Compound  Symmetry  Method  Enthalpy of formation [eV/atom]
palmierite-type O8Sr3V2  -  r2SCAN meta-GGA  -3.12
Mg7Zn3Ni5O15  I4mm  HSE06 hybrid DFT  -2.09
CdIn30S8Se40Tc  P1, No. 1  r2SCAN+rVV10  -0.61
La2O7Ti2 pyrochlore  -  r2SCAN+U  -3.61